We ran r2SCAN+rVV10//PBE0-D3(BJ) on the gas-phase reaction CH3CH2OH → CH3CHOH + H (remark: not checked against measurements) and found that its enthalpy change for the reaction at 298 K is 370.5 kJ/mol.
When the gas-phase reaction AlCl2(NHiPr) → AlCl2(NH2) + propene is calculated with transition-state theory on ωB97M-V//PBE0-D3(BJ) (remark: not checked against measurements), the base-10 logarithm of the high-pressure limiting rate constant (in s⁻¹) at 200 °C is -21.5, the base-10 logarithm of the high-pressure limiting rate constant (in s⁻¹) at 300 °C is -15.4 and the base-10 logarithm of the high-pressure limiting rate constant (in s⁻¹) at 400 °C is -11.0.
We ran RPBE on r2SCAN geometries on the Ptᵢ defect in TiC (space group Fm-3m, no. 225) (remark: not checked against measurements; it pushes an atom of C off its site) and found that its dissolution energy of Pt, referenced to bulk Pt is 6.51 eV.
We ran LAK on r2SCAN geometries on an O atom (bonded to 1 In and 2 Ga; to 2 In and 2 Ga without the defect; 2.57 Å from the defect) at an O vacancy holding two H (charge +2; as one H on metal and a hydroxyl; the missing O was bonded to 2 Ga and 1 Zn; nearest metals Ga at 1.8 Å, Ga at 1.9 Å, Zn at 2.1 Å, Ga at 2.5 Å and Ga at 3.7 Å) in a-InGaZnO (In:Ga:Zn = 2:1:1) (remark: such values missed their lab check; a learned potential made the glass) and found that its NQCC C_Q for ¹⁷O is 4.01 MHz.
When the fcc Rh(111) / Mo-terminated A15 Mo3Al(001) junction (listed from the bottom up, matched at 15:4 surface cells, strained by up to 2.1%, each crystal's close-packed rows turned from the last one's by 14°) is calculated with r2SCAN + Landauer transport (remark: this method missed its lab check on sharp joins of pure metals; an idealized interface; it has moments that may be an artifact), the specific resistance is 1.79 fΩ m², the mean electron reflection probability for incidence from the lower Rh is 84.5 %, the ⟨R⟩ from the top Mo₃Al side is 37.2 % and the Landauer conductance per unit cross-sectional area is 0.3397 ×10¹⁵ S/m².
We ran r2SCAN+rVV10 on a surface Al atom (bonded to 4 O and 2 F; 2.7 Å below the surface's top heavy atom) of amorphous Al2O3 with 7.2 F per nm² (remark: one small patch, and a learned potential made the glass; the surface is metastable, as it has a lower form) and found that its minimum Al–O bond length is 1.80 Å, its maximum Al–O bond length is 1.95 Å, its minimum Al–F bond length is 1.84 Å and its maximum Al–F bond length is 1.88 Å.
When the aqueous conversion of [Ga(C3H4N2)(OH)(H2O)4]²⁺ (octahedral, singlet, ligand bound by 1 ring N, protonated at ring N) to [Ga(C3H4N2)(OH)(H2O)3]²⁺ (trigonal bipyramidal, singlet, ligand bound by 1 ring N, protonated at ring N) (balanced by liquid water; ligand, in any protonation state: pyrazole) is calculated with ωB97M-V/SMD//B3LYP-D4 with no outer waters (remark: not checked against measurements), the standard free energy change ΔG° at 25 °C is 20.4 kJ/mol.
We ran RPBE on rescaled r2SCAN geometries on a free-standing [111] nanowire (d = 1.06 nm) of Rh (space group Fm-3m, no. 225) (42 atoms per repeat, 300 K, current along the wire) (remark: not checked against measurements; functionals differ widely on its moments; the k-mesh may miscount a channel) and found that its ballistic conductance at -0.2 eV relative to the Fermi level is 7.43 G₀, its ballistic conductance at -0.1 eV relative to the Fermi level is 6.49 G₀, its ballistic conductance at +0.1 eV relative to the Fermi level is 5.03 G₀ and its ballistic conductance at +0.2 eV relative to the Fermi level is 5.17 G₀.
We ran GGA-PBEsol on the band of the O-H stretch of OH bonded to Si (3 modes per cell) at the reacting site before the step O-H* + HfBr4 → O-HfBr3* + HBr on OH-terminated α-cristobalite SiO₂(101) with 4.9 single Si-OH groups per nm² (1.6 nm² cell) and found that its average length of the stretching bonds is 0.979 Å.
When gaseous VO(OiPr)3 (name: triisopropoxooxovanadium) is calculated with r2SCAN-D4//ωB97X-D3(BJ) (remark: not checked against measurements), the vertical IE is 8.76 eV, the adiabatic ionisation energy is 8.75 eV, the electron affinity at the fixed neutral geometry is 0.04 eV, the AEA is 1.06 eV and the anion VDE is 1.94 eV.
We ran r2SCAN-D4/SMD//B3LYP-D4 on aqueous-phase oxidation by Cl₂ of the Si-H bond in silicon modeled as a SiH(SiH₃)₂-H cluster (3 further explicit waters, etchant at 1 mol/L, one-step oxidation) (remark: this method missed its lab check) and found that its relative Gibbs energy of the pre-reactive complex (25 °C, separated reactants as zero) is 29.9 kJ/mol, its Gibbs energy of the transition state relative to the separated reactants (Si-O forms, H-Cl forms, Si-H breaks, Cl-Cl breaks and 2 H transfers, 25 °C) is 43.5 kJ/mol and its Gibbs free energy change from the separated reactants to the product complex at 25 °C is -283.0 kJ/mol.
When the reaction N-H* + Hf(OtBu)4 → N-Hf(OtBu)3* + tBuOH (Hf(OtBu)4 = tetrakis(tert-butoxo)hafnium) at a full inhibitor layer of acetic acid (bound by AcOH + NH2* → C2H3O2* + NH3; 4.3 per nm²) on amorphous Si3N4 with 4.3 NH2 and 4.3 NH per nm² (1.16 nm² cell) is calculated with ωB97M-V//r2SCAN+rVV10 (remark: not checked against measurements; from a constrained structure, not a true saddle; its edge-sharing tetrahedra may be unusually reactive; one patch of a glass that a learned potential made; the slab has a lower form), the TS energy relative to separated reactants is 1.22 eV and the ΔE_TS = E_TS(with inhibitor) − E_TS(without inhibitor), best site on each surface is 2.29 eV.